DFT results

[DFT-HSE06] TaNbW2Se8 in P3m1, neutral W vacancy (site 1 of 2), 36-atom cell, from the pure elements (remark: doubtful: it includes the strain energy of another functional's geometry): formation energy = 5.67 eV
[DFT-PBEsol] Ba3Ga2 in P4/mbm, neutral Kr interstitial, 30-atom cell, Ba-rich: formation energy = 1.35 eV
[DFT-PBEsol] AlNiRu2Ti2 in P3m1, neutral antisite nickel on the aluminum sublattice, 36-atom supercell, referenced to the pure elements: formation energy = 1.20 eV
[DFT-HSE06] Al5CuHf in P4/mmm, neutral antisite copper on the hafnium sublattice, 28-atom supercell, referenced to the pure elements (remark: doubtful: it includes the strain energy of another functional's geometry): formation energy = 1.34 eV
[DFT-PBEsol] Al2Ga5As3Sb4 in Imm2, neutral antisite aluminum on the arsenic sublattice (next to 1 Al and 3 Ga), 28-atom supercell, referenced to the pure elements (remark: doubtful): formation energy = 2.21 eV
[DFT (LDA)] Al6Cu2NiPt in P3m1, neutral missing copper atom (next to 8 Al and 3 Pt), 30-atom supercell, referenced to the pure elements (remark: doubtful: it includes the strain energy of another functional's geometry): formation energy = 0.82 eV
[DFT-PBEsol] BiSn2Pt9 in P4/mmm, neutral antisite tin on the platinum sublattice (site 3 of 4), 24-atom supercell, referenced to the pure elements: formation energy = 1.80 eV
[PET-OMat-S (machine-learned potential)] NiIr9Cr2 in P4/mmm, neutral antisite nickel on the chromium sublattice, 48-atom supercell, referenced to the pure elements: formation energy = 1.14 eV
[PET-OMAD-S (machine-learned potential)] SnAlZr10Sb4 in C2, neutral antisite zirconium on the antimony sublattice, 32-atom supercell, referenced to the pure elements: formation energy = 2.83 eV
[DFT-PBEsol] PdPt6Fe in P4/mmm, neutral missing palladium atom, 32-atom supercell, referenced to the pure elements: formation energy = 1.20 eV
[DFT-HSE06] TiRh4Zn2Al in P4/mmm, neutral Al-on-Rh antisite, 32-atom cell, from the pure elements (remark: doubtful: it includes the strain energy of another functional's geometry): formation energy = 2.04 eV
[DFT-r2SCAN] TiW6 in R-3m, neutral W-on-Ti antisite, 28-atom cell, Ti-rich (remark: doubtful): formation energy = 0.44 eV